Calculated properties

HSE06 gives AgZnIn (space group F-43m) a mean density of states in a window of roughly ±0.2 eV centred on EF of 0.312 states/eV per atom, an average Fermi velocity of 14.21 10⁵ m/s, an arithmetic mean of the Voigt and Reuss shear moduli of 7.48 GPa, an E_Hill of 21.51 GPa, an elastic stiffness coefficient c11 of 65.12 GPa and an elastic stiffness coefficient c12 of 54.82 GPa.
OFR2 predicts that TiNbMo2 (space group Pm) has a mean density of states in a window of roughly ±0.2 eV centred on EF of 1.033 states/eV per atom and an average Fermi velocity of 3.993 10⁵ m/s.
PBEsol predicts that BaTiAs2 (space group P6_3/mmc) has a mean density of states in a window of roughly ±0.2 eV centred on EF of 0.288 states/eV per atom, an arithmetic mean of the Voigt and Reuss shear moduli of 34.81 GPa, an E_Hill of 89.28 GPa, an elastic stiffness coefficient c11 of 93.14 GPa, an elastic stiffness coefficient c12 of 45.28 GPa and an elastic stiffness coefficient c13 of 55.93 GPa.
LDA gives MoSi2-type Ti2Pd (space group I4/mmm) (-2.25% uniaxial strain along [100]) a mean density of states in a window of roughly ±0.2 eV centred on EF of 0.655 states/eV per atom, an average Fermi velocity of 3.956 10⁵ m/s, a ΔE vs. the undeformed cell of 4.271 meV/atom and a tension-positive uniaxial stress of -3.610 GPa.
r2SCAN predicts that D019 Ni3In (+3% biaxial strain parallel to (11-20)) has a mean density of states in a window of roughly ±0.2 eV centred on EF of 0.908 states/eV per atom, a spin polarization around the Fermi energy of -58.37 %, a maximum local spin moment of 0.371 μB, a ΔE vs. the undeformed cell of 19.19 meV/atom and a direction-averaged in-plane stress σip (positive for tension) of 7.762 GPa.
LDA (VWN) predicts that Pd2AuZn3 (space group P4/mmm) (+1.5% (001) biaxial strain, out-of-plane dimension fixed) has a mean density of states in a window of roughly ±0.2 eV centred on EF of 0.325 states/eV per atom.
PBEsol gives Hf2ZrTiN4 (space group P-6m2) a mean density of states in a window of roughly ±0.2 eV centred on EF of 0.276 states/eV per atom, an arithmetic mean of the Voigt and Reuss shear moduli of 160.5 GPa, an E_Hill of 402.7 GPa, an elastic stiffness coefficient c11 of 528.1 GPa, an elastic stiffness coefficient c12 of 148.8 GPa and an elastic stiffness coefficient c13 of 132.3 GPa.
rSCAN gives W2RuPt (space group Cmmm) a mean density of states in a window of roughly ±0.2 eV centred on EF of 0.534 states/eV per atom and an average Fermi velocity of 5.749 10⁵ m/s.